DFT results

We ran PBEsol on HSE06+D3(BJ) geometries on an O vacancy (charge 0; 2.7 Å into the amorphous SiO2 from the interface; nearest its centre are Si at 1.4 Å, Si at 1.4 Å and O at 2.3 Å) in a stack of amorphous SiO$_{2}$ on single-layer MoS$_{2}$ (remark: atoms' shifts narrowly missed their lab check; one small model of the interface) and found that its initial-state contribution to the defect-induced O 1s binding-energy shift ΔE$_{B}$ of an individual atom 4.0 Å from the defect center (algebraically higher of 2 distinct shifts at that distance) is 0.00 eV, its defect-induced initial-state Si 2p CLS of a single atom at 4.0 Å from the centre of the defect is -0.07 eV and its defect-induced initial-state Si 2p CLS of a single atom at 4.1 Å from the centre of the defect is -0.07 eV.

We ran PBEsol on HSE06 geometries on an O vacancy with added F (charge +1; 1.2 Å into the amorphous In3GaZn2O8 from the interface; nearest its centre are F at 0.0 Å, Ga at 1.9 Å and In at 2.2 Å) in a stack of a-Al$_{2}$O$_{3}$-coated a-In$_{3}$GaZn$_{2}$O$_{8}$ (remark: atoms' shifts narrowly missed their lab check; one small model of the interface) and found that its defect-induced O 1s core-level binding energy shift (initial-state approximation, single atom at 3.2 Å from the defect centre, 3rd highest in value of 3 groups there) is 0.12 eV, its initial-state O 1s BE shift due to the defect for the atom with the 2nd highest of 3 distinct values 3.2 Å from its center is 0.19 eV, its defect-induced O 1s core-level binding energy shift (initial-state approximation, single atom at 3.2 Å from the defect centre, highest-valued of 3 groups there) is 0.37 eV, its defect-induced initial-state Ga 2p CLS of a single atom at 3.2 Å from the centre of the defect is 0.18 eV, its defect-induced initial-state Al 2p CLS of a single atom at 3.2 Å from the centre of the defect is 0.39 eV and its defect-induced chemical shift of the oxygen 1s binding energy (initial state, one atom, lower-valued of 2 environments at 3.4 Å from the defect centre) is 0.29 eV.

We ran PBEsol on HSE06 geometries on an O vacancy (charge +2; 2.5 Å into the amorphous HfO2 from the interface at the Ga face (0001) of GaN; nearest its centre are O at 2.1 Å, O at 2.1 Å and O at 2.3 Å) in a stack of HfO$_{2}$ on (0001) GaN (remark: atoms' shifts narrowly missed their lab check; one small model of the interface) and found that its defect-induced chemical shift of the oxygen 1s binding energy (initial state, one atom, lower-valued of 2 environments at 2.6 Å from the defect centre) is 0.29 eV, its initial-state contribution to the defect-induced O 1s binding-energy shift ΔE$_{B}$ of an individual atom 2.6 Å from the defect center (algebraically higher of 2 distinct shifts at that distance) is 0.41 eV, its defect-induced initial-state O 1s CLS of a single atom at 2.7 Å from the centre of the defect is 0.37 eV, its defect-induced initial-state O 1s CLS of a single atom at 3.0 Å from the centre of the defect is 0.47 eV, its defect-induced initial-state Hf 4f CLS of a single atom at 3.0 Å from the centre of the defect is 0.18 eV and its defect-induced initial-state Hf 4f CLS of a single atom at 3.3 Å from the centre of the defect is 0.21 eV.

When an O vacancy (charge -1; spin moment 1 μB; 0.1 Å into the amorphous Al2O3 from the interface; nearest its centre are Al at 1.7 Å, Zr at 2.0 Å and Zr at 2.2 Å) in a stack of amorphous ZrO2 on amorphous Al2O3 is calculated with PBEsol on HSE06 geometries (remark: atoms' shifts narrowly missed their lab check; one small model of the interface), the initial-state O 1s BE shift due to the defect for the atom with the 2nd highest of 3 distinct values 3.0 Å from its center is -0.28 eV, the initial-state O 1s binding-energy shift caused by the defect (mean over 2 atoms 3.0 Å from the defect's centre, the highest in value of 3 sorts there) is -0.21 eV, the defect-induced chemical shift of the oxygen 1s binding energy (initial state, one atom, lower-valued of 2 environments at 3.1 Å from the defect centre) is -0.28 eV, the initial-state contribution to the defect-induced O 1s binding-energy shift ΔE$_{B}$ of an individual atom 3.1 Å from the defect center (algebraically higher of 2 distinct shifts at that distance) is -0.10 eV, the defect-induced initial-state O 1s CLS of a single atom at 3.3 Å from the centre of the defect is -0.32 eV and the defect-induced chemical shift of the oxygen 1s binding energy (initial state, one atom, lower-valued of 2 environments at 3.4 Å from the defect centre) is -0.24 eV.

When an O vacancy (charge +2; 3.5 Å into the amorphous HfO2 from the SiO2/HfO2 interface nearest the channel's upper face; nearest its centre are O at 1.3 Å, Hf at 2.0 Å and Hf at 2.0 Å) in a stack of HfO$_{2}$/SiO$_{2}$ on a (110)-oriented silicon substrate is calculated with PBEsol on HSE06 geometries (remark: atoms' shifts narrowly missed their lab check; one small model of the interface; includes a wider rearrangement of the stack; atoms move off their sites; the defect has rebonded away from its first site), the defect-induced initial-state O 1s CLS of a single atom at 1.3 Å from the centre of the defect is 0.64 eV, the defect-induced chemical shift of the hafnium 4f binding energy (initial state, one atom, lower-valued of 2 environments at 2.0 Å from the defect centre) is 0.38 eV, the initial-state contribution to the defect-induced Hf 4f binding-energy shift ΔE$_{B}$ of an individual atom 2.0 Å from the defect center (algebraically higher of 2 distinct shifts at that distance) is 0.45 eV, the defect-induced initial-state O 1s CLS of a single atom at 2.2 Å from the centre of the defect is 0.33 eV, the defect-induced initial-state O 1s CLS of a single atom at 2.4 Å from the centre of the defect is 0.53 eV and the defect-induced initial-state O 1s CLS of a single atom at 2.5 Å from the centre of the defect is 0.26 eV.

We ran PBEsol on HSE06 geometries on a Si dangling bond (backed by three Si, a centre of the Pb family) (charge -1; 0.5 Å into the Si0.75Ge0.25 from the interface; nearest its centre are Si at 0.0 Å, Si at 2.3 Å and Si at 2.3 Å) in a stack of SiO$_{2}$ on strained Si$_{0.75}$Ge$_{0.25}$(110) lattice-matched in plane to Si (remark: atoms' shifts narrowly missed their lab check; one small model of the interface) and found that its defect-induced initial-state O 1s CLS of a single atom at 3.6 Å from the centre of the defect is -0.29 eV, its change in Si 2p binding energy on introducing the defect (initial-state model, 3-atom average for the lower-valued of 2 kinds of site 3.8 Å from the defect centre) is -0.37 eV, its initial-state contribution to the defect-induced Si 2p binding-energy shift ΔE$_{B}$ of an individual atom 3.8 Å from the defect center (algebraically higher of 2 distinct shifts at that distance) is -0.32 eV, its defect-induced initial-state Ge 2p CLS of a single atom at 3.8 Å from the centre of the defect is -0.33 eV, its defect-induced initial-state Si 2p CLS of a single atom at 3.9 Å from the centre of the defect is -0.30 eV and its defect-induced initial-state O 1s CLS of a single atom at 3.9 Å from the centre of the defect is -0.31 eV.

When an O vacancy with added F (charge 0; spin moment 1 μB; 2.1 Å into the amorphous Si4O5N2 from the interface; nearest its centre are Si at 0.5 Å, O at 1.4 Å and O at 1.5 Å) in a stack of Si$_{4}$O$_{5}$N$_{2}$/Si(001) interface is calculated with PBEsol on HSE06 geometries (remark: atoms' shifts narrowly missed their lab check; one small model of the interface), the defect-induced initial-state O 1s CLS of a single atom at 4.5 Å from the centre of the defect is -0.15 eV, the defect-induced initial-state Si 2p CLS of a single atom at 4.6 Å from the centre of the defect is 0.10 eV, the defect-induced initial-state O 1s CLS of a single atom at 5.0 Å from the centre of the defect is -0.03 eV, the defect-induced initial-state Si 2p CLS of a single atom at 5.0 Å from the centre of the defect is 0.19 eV and the defect-induced initial-state Si 2p CLS of a single atom at 5.1 Å from the centre of the defect is -0.03 eV.

We ran PBEsol on HSE06 geometries on interstitial H (charge +1; 0.1 Å into the amorphous Al2O3 from the interface; nearest its centre are H at 0.0 Å, O at 1.0 Å and O at 1.5 Å) in a stack of a-Al$_{2}$O$_{3}$-coated a-SiO$_{2}$ (remark: atoms' shifts narrowly missed their lab check; one small model of the interface; includes a wider rearrangement of the stack) and found that its defect-induced initial-state O 1s CLS of a single atom at 3.3 Å from the centre of the defect is 0.31 eV, its defect-induced chemical shift of the oxygen 1s binding energy (initial state, one atom, lower-valued of 2 environments at 3.5 Å from the defect centre) is 0.14 eV, its initial-state contribution to the defect-induced O 1s binding-energy shift ΔE$_{B}$ of an individual atom 3.5 Å from the defect center (algebraically higher of 2 distinct shifts at that distance) is 0.47 eV and its defect-induced initial-state Si 2p CLS of a single atom at 3.5 Å from the centre of the defect is 0.03 eV.

We ran PBEsol on HSE06 geometries on W on In's site with added H (charge +4; at the interface; nearest its centre are O at 0.9 Å, H at 1.5 Å and W at 1.5 Å) in a stack of amorphous Al$_{2}$O$_{3}$ on cubic bixbyite In$_{2}$O$_{3}$(001) (remark: atoms' shifts narrowly missed their lab check; one small model of the interface; includes a wider rearrangement of the stack) and found that its defect-induced initial-state O 1s CLS of a single atom at 2.8 Å from the centre of the defect is 1.54 eV, its defect-induced chemical shift of the oxygen 1s binding energy (initial state, one atom, lower-valued of 2 environments at 2.9 Å from the defect centre) is 1.81 eV, its initial-state contribution to the defect-induced O 1s binding-energy shift ΔE$_{B}$ of an individual atom 2.9 Å from the defect center (algebraically higher of 2 distinct shifts at that distance) is 2.40 eV, its defect-induced initial-state In 3d CLS of a single atom at 3.1 Å from the centre of the defect is 1.15 eV, its defect-induced initial-state Al 2p CLS of a single atom at 3.1 Å from the centre of the defect is 1.30 eV and its defect-induced initial-state Al 2p CLS of a single atom at 3.6 Å from the centre of the defect is 1.05 eV.

When an O vacancy with added 2 H (charge +4; 6.2 Å into the amorphous InGa3Zn2O8 from the interface; nearest its centre are O at 1.4 Å, H at 1.6 Å and H at 2.2 Å) in a stack of amorphous HfO2 on amorphous InGa3Zn2O8 is calculated with PBEsol on HSE06 geometries (remark: atoms' shifts narrowly missed their lab check; one small model of the interface; includes a wider rearrangement of the stack; atoms move off their sites; the passivant doesn't stay bonded at the defect), the defect-induced initial-state O 1s CLS of a single atom at 3.4 Å from the centre of the defect is 0.09 eV, the defect-induced initial-state Zn 2p CLS of a single atom at 3.5 Å from the centre of the defect is 0.63 eV, the defect-induced initial-state O 1s CLS of a single atom at 3.6 Å from the centre of the defect is 0.68 eV, the defect-induced initial-state Ga 2p CLS of a single atom at 3.8 Å from the centre of the defect is 0.63 eV, the defect-induced initial-state In 3d CLS of a single atom at 4.4 Å from the centre of the defect is 0.53 eV and the defect-induced initial-state Ga 2p CLS of a single atom at 4.4 Å from the centre of the defect is 0.74 eV.

When a Ga vacancy with added H (charge +2; spin moment 2 μB; 2.2 Å into the amorphous InGaZnO4 from the interface; nearest its centre are H at 0.4 Å, O at 1.3 Å and O at 1.8 Å) in a stack of a-SiO$_{2}$/a-InGaZnO$_{4}$ stack (model 2) is calculated with PBEsol on HSE06 geometries (remark: atoms' shifts narrowly missed their lab check; one small model of the interface; includes a wider rearrangement of the stack; atoms move off their sites), the defect-induced initial-state O 1s CLS of a single atom at 3.0 Å from the centre of the defect is 0.42 eV, the defect-induced initial-state Ga 2p CLS of a single atom at 3.0 Å from the centre of the defect is 0.68 eV, the defect-induced initial-state Zn 2p CLS of a single atom at 3.1 Å from the centre of the defect is -0.17 eV, the defect-induced initial-state In 3d CLS of a single atom at 3.3 Å from the centre of the defect is 0.89 eV, the defect-induced initial-state Ga 2p CLS of a single atom at 3.3 Å from the centre of the defect is 0.25 eV and the defect-induced initial-state Zn 2p CLS of a single atom at 3.4 Å from the centre of the defect is 0.31 eV.

When an O vacancy with added Cl (charge +1; 2.1 Å into the amorphous Al2O3 from the interface; nearest its centre are Cl at 0.0 Å, Al at 2.2 Å and In at 2.6 Å) in a stack of a-Al$_{2}$O$_{3}$-coated a-InGaZnO$_{4}$ is calculated with PBEsol on HSE06 geometries (remark: atoms' shifts narrowly missed their lab check; one small model of the interface; includes a wider rearrangement of the stack), the initial-state contribution to the defect-induced O 1s binding-energy shift ΔE$_{B}$ of an individual atom 2.9 Å from the defect center (algebraically higher of 2 distinct shifts at that distance) is 0.27 eV, the defect-induced initial-state O 1s CLS of a single atom at 3.0 Å from the centre of the defect is 0.67 eV, the defect-induced initial-state O 1s CLS of a single atom at 3.1 Å from the centre of the defect is 0.35 eV, the defect-induced chemical shift of the oxygen 1s binding energy (initial state, one atom, lower-valued of 2 environments at 3.2 Å from the defect centre) is 0.31 eV, the mean initial-state O 1s core-level shift (CLS) in binding energy due to the defect for 2 atoms at 3.2 Å from its centre (higher in value of 2 inequivalent sets there) is 0.40 eV and the defect-induced chemical shift of the aluminum 2p binding energy (initial state, one atom, lower-valued of 2 environments at 3.2 Å from the defect centre) is 0.41 eV.